DFT results

- HfTi2GeO8 (Cm, no. 8): SevenNet-0 (machine-learned potential) formation energy -2.8 eV/atom
- NaMgAlS3 (C2/c, no. 15): r²SCAN formation energy -1.3 eV/atom